r2SCAN shifted to the HSE06 gap run on Sr₂ZnS₃ (Pnma, orthorhombic) finished: absorption threshold for vertical transitions at α = 1 μm⁻¹ = 3.65 eV, theoretical absorption edge offset above E_g = 0.28 eV, absorption threshold for vertical transitions at α = 10 μm⁻¹ = 4.28 eV, optical absorption coefficient for vertical transitions at a wavelength of 589 nm = 0.00 per μm, ideal solar cell efficiency for a 0.5 μm thick absorber with direct absorption only = 0.6 %